DFT results

- hexagonal MoSi<sub>2</sub>, Au<sub>i</sub>: DFT-HSE06 (remark: a lower state may be missing; a further charge may be stable; this method missed its lab check) upper limit of the stable charge-state range 1 e, lowest charge state that is stable -1 e